Hf(OMe)4 adsorbed on amorphous SiO2 with 2.1 OSiMe3 and 2.1 OH per nm², coverage 0.69 per nm², reacted: HfC4H13O4 (with H from the surface, on O); HSE06-D3//r²SCAN+rVV10 (remark: not checked against measurements; one small patch, and a learned potential made the glass; counts from the monomer, though the vapour can be largely dimers; the surface is metastable, as it has a lower form; other products may be lower); adsorption energy of the reacted state relative to the gas-phase molecule (negative if exothermic): -1.50 eV
CF2 adsorption on Si(100)-2×1 with a single F on each atom of every dimer, coverage 0.85 per nm², reacted: its C on 2 Si, inserted into a surface bond, and in the surface 1 Si-Si bond opened; HSE06-D3//r²SCAN+rVV10 (remark: not checked against measurements; other products may be lower); adsorption energy of the reacted state relative to the gas-phase molecule (negative if exothermic): -2.49 eV